Computed values

vdW-DF-C09 predicts that silver metaborate (AgBO2) (I-42d, tetragonal) (remark: doubtful: it includes the strain energy of another functional's geometry) has an energy relative to the C2/m phase of -40.18 meV per atom.